Calculated properties

| formula | case | theory | mean length of its Si-Si bonds to the surface before the kick [Å] | ⟨d(Si-H)⟩ within the group before the kick [Å] | pre-recoil total Bader charge of the fragment [e] |
|---|---|---|---|---|---|
| Si(110):H (one H per top Si atom) plus 1.6 nm⁻² of extra H | recoil ejection of SiH2 from the surface, kick along the outward normal to the group SiH2 as a whole, which has 2 Si-Si bonds to the surface and whose Si lies 1.30 Å below the highest atom, 1.25 nm² cell at 0 K | DFT-r2SCAN | 2.37 | 1.49 | 0.09 |